We ran vdW-DF-cx on RbCuMnN2 in P-4m2 and found that its total magnetic moment per atom is 0.6 μB/atom.